DFT results

MgRuSn4 (001) (space group I4/mcm), outermost layer half a plane of Mg, subsurface 2 Sn by r2SCAN meta-GGA => scalar surface stress ½ Tr f (positive if tensile) 0.5 N/m
CaMg2Bi2 (space group P-3m1), interstitial H by DD-RSH-CAM => (+1/−1) defect level above the top of the valence band 0.17 eV, (+1/−1) defect level below the bottom of the conduction band 1.03 eV
BaFe2O4 (space group Cmc21) by r2SCAN+U => nearest-neighbour bond length d(Fe–O) 1.85 Å, nearest-neighbour bond length d(Ba–O) 2.69 Å
beta-Ga2O3 (space group C2/m), F on O's site next to F on O's site by PBE0 (remark: at or just beyond a band edge in HSE06) => (+2/0) defect level above the top of the valence band 4.67 eV, (+2/0) defect level below the bottom of the conduction band 0.23 eV
LiHo3Ge2O8F2 (space group C2/c), Zr_Ho defect, at (0.12, 0.29, 0.15), Wyckoff 8f, defect E_form minimized over allowed chemical potentials by r2SCAN with HSE06 band edges => defect formation energy with E_F halfway between the VBM and CBM 0.19 eV
TaPt2 (110) (space group Cmcm), outermost layer Pt, subsurface Ta by r2SCAN meta-GGA => surface relaxation Δz of the outer Pt atoms (relative to the slab center, outward positive) -0.13 Å
SnO (space group Pca21), (010) surface, ending in Sn over O, from the bulk band edges by HSE06 hybrid DFT => EA 2.91 eV [lab value: SnO (P4/nmm): electron affinity = 3.8 eV (printed film about 4 nm thick, UPS)]
AlNb0.35Ta0.65O4 (space group C2/m), random alloy by HSE06 hybrid DFT => separation between the VBM and the conduction-band edge close to wave vector (0.45, 0, 0.31) 5.39 eV, separation between the VBM and the conduction-band edge close to wave vector (0.83, 0, −0.17) 5.47 eV, separation between the VBM and the conduction-band edge close to wave vector (0.03, 0.43, 0.48) 5.71 eV
Ag2InAlTe4 (space group I-4), (101) surface, ending in Te over Al, Te and In, from the bulk band edges by r2SCAN+rVV10 => EA 4.30 eV
monoclinic erbium oxyhydroxide (10-1), outermost layer H, subsurface O, from the bulk band edges by HSE06 hybrid DFT (remark: 4f levels left out) => valence band maximum below the vacuum level 6.50 eV
Ag2ZnIn2S5 (space group Cm), V on Zn's site by r2SCAN with HSE06 band edges (remark: further charges may be stable) => (+1/0) defect level above the top of the valence band 1.11 eV, (+1/0) defect level below the bottom of the conduction band 0.13 eV
ZnV2O2F8 (space group P-1) by r2SCAN+rVV10 => computed band gap energy E_g of the free-standing monolayer 3.58 eV, computed monolayer direct band gap 3.60 eV